Simulation summary

Task: estimate the HSE06 (relaxed in HSE06) result for H at an interstitial site in amorphous In-Si-Zn oxide (In:Si:Zn = 3:1:2 at. ratio) (remark: a learned potential made the glass; not checked against measurements; the RPA puts such levels lower in energy; some of its traps are shallow in r2SCAN, and may ionise in a larger cell).
Answer: σ[ε(+1/-1)] over samples, each charge at its lowest-energy site 0.18 eV